Simulation summary

trigonal MgB12H9 in P-3m1
functional: r²SCANh
theoretical bandgap: 5.34 eV

Mo3GaC2 in Pmc21
functional: r2SCAN
theoretical bandgap: 0.00 eV

Li2Ca2NdYF12 in P3
functional: an optimally tuned hybrid
remark: 4f levels left out
theoretical bandgap: 13.36 eV

tetragonal Ti4CrMnAl2 in P-4m2
functional: r2SCAN
theoretical bandgap: 0.00 eV

trigonal ScVTe2 in P-3m1
functional: r²SCAN+rVV10
theoretical bandgap: 0.00 eV

tetragonal Cu4In2GaAlS8 in P-4
functional: HSE06
theoretical bandgap: 1.87 eV

tetragonal CuMg2InSe4 in I-42m
functional: HSE06
theoretical bandgap: 1.86 eV

triclinic BiPtAlSe4 in P-1
functional: r²SCAN+rVV10
theoretical bandgap: 0.65 eV

orthorhombic KTcO(AsO4) in Pna21
functional: HSE06
theoretical bandgap: 2.59 eV

rhombohedral Ba4ZrIr2O12 in R-3m
functional: HSE06
theoretical bandgap: 1.99 eV

rhombohedral ordered CdTe0.5Se0.5 in R3m
functional: HSE06
theoretical bandgap: 1.06 eV

GeSeS3 in C2
functional: r²SCAN+rVV10
theoretical bandgap: 1.94 eV